crystal  space group  functional  result
K3Sm3ThSe8  R-3m  r²SCAN+rVV10  energy of formation -2.02 eV per atom
Y₈MgNi₂Al  #44  r2SCAN meta-GGA  calculated band gap 0.00 eV